DFT results

CoF₇Na₂V in C2/m by r²SCAN => magnetic moment 0.27 μB per atom